Computed values

- α-cristobalite SiO2(101) terminated by 4.9 non-geminal single silanol groups per nm², reaction O-BMe2* + O3 → O-BMe(OOOMe)* (oxidant's insertion; following O-H* + BMe3 → O-BMe2* + CH4; the grafted B is bonded to one O of the surface), cell cross-section 1.63 nm² parallel to the surface: transition-state theory on rev-vdW-DF2//r²SCAN+rVV10 (remark: not checked against measurements; a barrierless path may exist; a lower path may exist; one determinant describes ozone poorly; other bonds change too) log₁₀ of the rate of crossing the barrier from the gas, per free site, in s⁻¹, at p = 1 Torr and T = 100 °C 2.2, log₁₀ of the rate of crossing the barrier from the gas, per free site, in s⁻¹, at p = 1 Torr and T = 200 °C 2.1, log₁₀ of the rate of crossing the barrier from the gas, per free site, in s⁻¹, at p = 1 Torr and T = 300 °C 2.1, log₁₀ of the rate of crossing the barrier from the gas, per free site, in s⁻¹, at p = 1 Torr and T = 400 °C 2.1, log10 k (s⁻¹) for barrier crossing from the adsorbed state, 100 °C 9.2, log10 k (s⁻¹) for barrier crossing from the adsorbed state, 200 °C 9.6